Simulation summary

r2SCAN predicts that Zr<sub>3</sub>Ta<sub>2</sub>O<sub>11</sub> [#5] has a density of 5.95 g/cm3, a formation energy with respect to competing phases of 32 meV per atom and a cohesion energy of 7.44 eV per atom.
r2SCAN+rVV10 predicts that GeSiSe2 [P21/m] has a formation energy with respect to competing phases of 108 meV per atom and a cohesion energy of 3.84 eV per atom.
r2SCAN gives Be<sub>2</sub>Si<sub>5</sub>N<sub>8</sub> [#31] a K<sub>0</sub> of 217 GPa.
r2SCAN gives Ag2MgSiTe4 [I-42m] a calculated electronic band gap of 1.0 eV.